Simulation summary

| crystal | symmetry | case | method | remark | result |
|---|---|---|---|---|---|
| VZrCN | R3m | - | DFT-r2SCAN | - | softest optical mode frequency at q = 0 (negative if unstable) 159.1 cm-1 |
| Au<sub>2</sub>CrO<sub>2</sub> | P-3m1, trigonal | (0001)-plane biaxial strain: +1% | DFT (LDA) | doubtful | density of electronic states g(E) within roughly 0.2 eV on either side of the Fermi level 0.477 states/eV per atom |
| CaSn<sub>2</sub>Se<sub>2</sub>S | Amm2, orthorhombic | - | PET-OMat-S (machine-learned potential) | - | maximum zone-centre vibrational frequency of the computational cell 195.8 cm-1 |
| VMo2Co9 | P-3m1 | - | optB86b-vdW | - | density of electronic states g(E) within roughly 0.4 eV on either side of the Fermi level 0.969 states/eV per atom |
| BaAg<sub>2</sub>S<sub>2</sub> | I4<sub>1</sub>/amd, tetragonal | - | DFT-r2SCAN | without LO-TO splitting | ω<sub>max</sub>(Γ) 332 cm-1 |
| MgY3N | Pm-3m | - | DFT-r2SCAN | - | isotropic Poisson ratio (VRH) 0.225; isotropic aggregate V<sub>P</sub> 5.745 km/s; transverse wave speed c<sub>T</sub> in a polycrystalline solid 3.421 km/s; Debye temperature Θ<sub>D</sub> from the average sound velocity 395.2 K |
| TiTaWGa | F-43m | - | PET-MAD-S 1.6 (machine-learned potential) | - | V/N 16 Å^3/atom |
| YNiB<sub>2</sub> | Amm2, orthorhombic | at p = 4 GPa | HISS | - | softest optical mode frequency at q = 0 (negative if unstable) 151.3 cm-1 |